formula, symmetry, case, lab value, theory, remark, result
Pd-Ag-Sn compound Pd2AgSn, "P4/mmm, No. 123", -, -, DFT-HSE06, -, DOS near E_F (about ±0.2 eV) 0.427 states/eV per atom
Sn7C3 (tin carbide), "Cm, No. 8", -, -, mTASK, doubtful, DOS near E_F (about ±0.2 eV) 0.162 states/eV per atom
TaZrW2C4, P2/m, -, -, HISS, -, DOS near E_F (about ±0.2 eV) 0.248 states/eV per atom
Ge3S4Te2, "P-3m1, No. 164", -, -, rev-vdW-DF2, -, DOS near E_F (about ±0.2 eV) 0.433 states/eV per atom
Ca2Co2CuO5 (calcium cobalt copper oxide), "Amm2, No. 38", -, -, DFT-PBEsol, -, DOS near E_F (about ±0.2 eV) 0.710 states/eV per atom; spin polarisation of the electronic states near the Fermi level -57.61 %; largest single-site spin moment (m_max) 1.460 μB
Y2Cr2C3 (yttrium chromium carbide), "C2/m, No. 12", -, -, DFT-r2SCAN, -, DOS near E_F (about ±0.2 eV) 0.628 states/eV per atom
HfRh4Ag2Si, P4/mmm, -, -, DFT-r2SCAN, -, DOS near E_F (about ±0.2 eV) 0.519 states/eV per atom; Hill shear modulus 50.43 GPa; aggregate Young's modulus Y (VRH) 139.8 GPa; elastic constant C11 269.8 GPa; elastic constant C12 145.3 GPa; elastic constant C13 190.8 GPa
Cu-Rh-Al compound Cu2RhAl3, "P4/mmm, No. 123", -, -, DFT (LDA), -, DOS near E_F (about ±0.2 eV) 0.358 states/eV per atom
CsCl-type CoFe, -, under biaxial strain of +3% in the (110) plane, unstrained CoFe (Pm-3m): ordered moment = 2.9 μB (for Fe), DFT-HSE06, -, DOS near E_F (about ±0.2 eV) 0.152 states/eV per atom; spin polarisation of the electronic states near the Fermi level 53.50 %; largest single-site spin moment (m_max) 3.327 μB
PbGeSi, "P-3m1, No. 164", -, -, DFT (LDA), doubtful, DOS near E_F (about ±0.2 eV) 0.510 states/eV per atom
Mn-Cu-Sn compound MnCuSn, "I4mm, No. 107", at 8 gigapascals, -, DFT-PBEsol, -, DOS near E_F (about ±0.2 eV) 0.836 states/eV per atom; mean carrier speed at the Fermi energy 2.766 10⁵ m/s; spin polarisation of the electronic states near the Fermi level -63.17 %; largest single-site spin moment (m_max) 2.872 μB
tungsten phosphide, "P63/mmc, No. 194", -, -, DFT-r2SCAN, -, DOS near E_F (about ±0.2 eV) 0.902 states/eV per atom; mean carrier speed at the Fermi energy 4.396 10⁵ m/s; ΔE (vs. Pnma phase) 653.7 meV per atom
Ag7Au, C2/m, -, -, HISS, -, DOS near E_F (about ±0.2 eV) 0.200 states/eV per atom
rock-salt gallium telluride, "Fm-3m, No. 225", at 4 gigapascals, -, optB88-vdW, -, DOS near E_F (about ±0.2 eV) 0.393 states/eV per atom; mean carrier speed at the Fermi energy 11.51 10⁵ m/s
NbAl3, Pmm2, -, -, DFT (LDA), -, DOS near E_F (about ±0.2 eV) 0.371 states/eV per atom; mean carrier speed at the Fermi energy 3.899 10⁵ m/s
CrAg3S4 (chromium silver sulfide), "P-43m, No. 215", -, -, DFT-r2SCAN, -, DOS near E_F (about ±0.2 eV) 0.506 states/eV per atom; spin polarisation of the electronic states near the Fermi level 51.77 %; largest single-site spin moment (m_max) 1.708 μB
Cd2SnPbP3Bi, "P1, No. 1", -, -, DFT-PBEsol, -, DOS near E_F (about ±0.2 eV) 0.049 states/eV per atom
Pt-Au compound Pt2Au, "Fd-3m, No. 227", -, -, SCAN+rVV10, -, DOS near E_F (about ±0.2 eV) 0.524 states/eV per atom
Co3Ni3Ge2Si2, "Cm, No. 8", -, -, DFT-HSE06, -, DOS near E_F (about ±0.2 eV) 0.447 states/eV per atom
Os2Fe4GaSn, Amm2, +1.2% biaxial strain in the (010) plane, -, DFT (LDA), -, DOS near E_F (about ±0.2 eV) 1.120 states/eV per atom; spin polarisation of the electronic states near the Fermi level -15.68 %; largest single-site spin moment (m_max) 2.096 μB
Nb-Ru-Al compound NbRu4Al3, "Cmmm, No. 65", under biaxial strain of +1.6% in the (100) plane, -, LDA (VWN), -, DOS near E_F (about ±0.2 eV) 0.504 states/eV per atom
Rh-Ru compound RhRu7, "P-6m2, No. 187", at 10 gigapascals, -, DFT-r2SCAN, -, DOS near E_F (about ±0.2 eV) 1.342 states/eV per atom
ZrNbO4 (zirconium niobium oxide), "R-3m, No. 166", +1% uniaxial strain parallel to [0001], -, WC, -, DOS near E_F (about ±0.2 eV) 1.045 states/eV per atom
Co4CuAl5, R-3m, +3% biaxial strain in the (0001) plane, -, TPSS, -, DOS near E_F (about ±0.2 eV) 0.606 states/eV per atom